DFT results

According to RPBE//rev-vdW-DF2, the decomposition of surface-bound MoO₂I₂ to surface-bound MoOI₂ and oxygen adatom on Mo(111) (remark: a bond is so stretched that an adsorbate may be little more than its pieces; it probably has a faster way to split) has an activation barrier from the adsorbed reactant of 0.50 eV.

According to optB88-vdW//rev-vdW-DF2, the surface step SiO(ads) → O(ads) + Si(ads) on Mo₅Si₃(110) with Si termination (remark: the same calculation in rev-vdW-DF2 missed its lab check) has an activation barrier from the adsorbed reactant of 0.46 eV and an energy of the transition state relative to the gas-phase reactant of -1.79 eV.